DFT results

orthorhombic tantalum(V) nitride (Ta3N5) (space group Cmcm), O interstitial (O_i), each chemical potential set to the energy per atom of the pure element
functional: r2SCAN with HSE06 band edges
remark: a lower state may be missing; not checked against measurements
E_form (EF at midgap): -0.72 eV
preferred defect charge q with the electron chemical potential at mid-gap: 0.00 e

α-quartz germanium dioxide, Na interstitial (Na_i), each chemical potential set to the energy per atom of the pure element
functional: r2SCAN with HSE06 band edges
remark: a lower state may be missing; not checked against measurements
E_form (EF at midgap): -2.58 eV
preferred defect charge q with the electron chemical potential at mid-gap: 1 e

alpha-arsenic triselenide, B incorporated on the As sublattice (B_As), Wyckoff 4e, CN = 3 (Se), ⟨d⟩ = 2.42 Å, μ = μ(pure element) for each species
functional: rev-vdW-DF2 with HSE06 band edges
remark: not checked against measurements
E_form (EF at midgap): 0.74 eV
preferred defect charge q with the electron chemical potential at mid-gap: 0.00 e

CuAu-ordered Ga0.5Al0.5As (space group P-4m2), Ge incorporated on the Al sublattice (Ge_Al), chemically ordered alloy, elemental reservoirs (Δμi = 0 for all species)
functional: r2SCAN with HSE06 band edges
remark: not checked against measurements
E_form (EF at midgap): 1.49 eV
preferred defect charge q with the electron chemical potential at mid-gap: 1 e

zircon (ZrSiO4), Mg incorporated on the Zr sublattice (Mg_Zr), each chemical potential set to the energy per atom of the pure element
functional: rev-vdW-DF2 with HSE06 band edges
remark: not checked against measurements
E_form (EF at midgap): 4.33 eV
preferred defect charge q with the electron chemical potential at mid-gap: -2 e

alpha-alumina (space group R-3c), Pd interstitial (Pd_i), each chemical potential set to the energy per atom of the pure element
functional: rev-vdW-DF2 with HSE06 band edges
remark: a lower state may be missing; not checked against measurements
E_form (EF at midgap): 9.50 eV
preferred defect charge q with the electron chemical potential at mid-gap: 0.00 e

4H-silicon carbide (space group P63mc), Er incorporated on the Si sublattice (Er_Si), 2a site, 4-fold coordinated by C, average neighbour distance 1.88 Å, with elemental reservoirs
functional: r2SCAN with HSE06 band edges
remark: not converged with the cell's size; the guest's 4f shell is frozen; not checked against measurements
E_form (EF at midgap): 3.22 eV
preferred defect charge q with the electron chemical potential at mid-gap: -1 e

zinc-blende ZnSe, Cl interstitial (Cl_i), each chemical potential set to the energy per atom of the pure element
functional: rev-vdW-DF2 with HSE06 band edges
remark: a lower state may be missing; not checked against measurements
E_form (EF at midgap): 1.44 eV
preferred defect charge q with the electron chemical potential at mid-gap: 1 e